formula  space group  case  theory  result
Ga2Au2ScMg2  R-3m  -  EV93  density of states within about 0.2 eV of the Fermi level 0.345 states/eV per atom
PtSi2  Pnnm  -  r2SCAN-L  density of states within about 0.2 eV of the Fermi level 0.348 states/eV per atom
Zr2HfS2Te4  Cm  biaxially strained by +2.4% in the (001) plane, cell otherwise fixed  rev-vdW-DF2  density of states within about 0.2 eV of the Fermi level 0.208 states/eV per atom; energy relative to the unstrained cell 8.966 meV/atom; mean in-plane stress, positive in tension 2.163 GPa
FeMoV6  P4/mmm  -  LAK  density of states within about 0.2 eV of the Fermi level 1.005 states/eV per atom